Simulation summary

formula  space group  theory  result
BaI4  P2_1  r²SCAN  calculated band gap 1.77 eV
Sr3Sc2O5I2  Cmmm  r2SCAN+rVV10  enthalpy of formation -3.17 eV per atom
BaZnAsH  P4/nmm  r²SCAN  calculated density 5.43 g/cm³; energy above the lowest-energy combination of other phases 81 meV/atom; E_coh per atom 2.97 eV per atom
CsLuHg4  P6/mmm  r²SCAN  calculated band gap 0.00 eV
BiTaO4  C2/c  r²SCAN  m*_DOS,e 2.52 mₑ; effective electron mass mn* in the direction of lowest mass 0.92 mₑ; m*e along the heaviest axis 2.48 mₑ; energy separation to the next conduction band at the CBM 0.23 eV; DOS effective mass md* for holes 1.48 mₑ; hole effective mass in the lightest direction 0.56 mₑ
ErScO3  P6_3cm  r²SCAN  bulk modulus 169 GPa
ScF3  Pm-3m  r²SCAN  electronic part of the relative permittivity (εel) 2.12; lowest optical phonon frequency 136 cm⁻¹; highest Γ-point phonon frequency including LO–TO splitting 665 cm⁻¹; maximum refractive index n over all polarization directions 1.46; maximum principal value of the scandium Born effective charge tensor 3.90 e
SrBeSiO4  I-4  r2SCAN+rVV10  calculated band gap 5.72 eV
KI3Cl2  Cmcm  r2SCAN+rVV10  V/N 38.4 Å³ per atom
CdBF4  C2/m  r²SCAN  magnetic moment 0.00 Bohr magnetons per atom
Na3N  R-3m  r²SCAN  calculated density 1.16 g/cm³; energy above the lowest-energy combination of other phases 28 meV/atom; E_coh per atom 2.03 eV per atom; total density of states (TDOS) at EF 0.31 per eV per atom
CdSnI4  Pmma  r²SCAN  conduction-band effective mass 0.26 mₑ